Simulation summary

Q: What does r²SCAN+rVV10 give for copper-site lithium in NiCu₂Al₃ in P4/mmm (1 of 8 replaced)?
A: The electronic DOS in a window of about ±0.4 eV centered on the Fermi energy is 0.210 states/eV per atom.